Au on Ti's site in amorphous Ti38B25N37 (mean over sites) was studied in PBEsol on r2SCAN geometries (remark: not checked against measurements; a learned potential made the glass; some hops differ from the host atom's; sites were chosen for an easy hop of the host's atom), where its defect-pair binding energy with a neighbouring V_Ti (positive: attractive, negative: repulsive) equals -0.03 eV.
Rh substituting for Ti in amorphous TiN (avg. over sites) was studied in RPBE on r2SCAN geometries (remark: not checked against measurements; a learned potential made the glass; only 2 sites gave a value; sites were chosen for an easy hop of the host's atom), where its defect-pair binding energy with a neighbouring V_Ti (positive: attractive, negative: repulsive) equals -0.28 eV and its E_a(vacancy hop) − E_a(Ti self-hop), from barrier difference minus vacancy binding equals -0.49 eV.
Within PBEsol on r2SCAN geometries, B substituting for Ti in amorphous TiB2 (avg. over sites) (remark: not checked against measurements; a learned potential made the glass; some hops don't start from their lowest state; some hops differ from the host atom's; only 2 sites gave a value; sites were chosen for an easy hop of the host's atom) is found to have a defect-pair binding energy with a neighbouring V_Ti (positive: attractive, negative: repulsive) of 0.09 eV.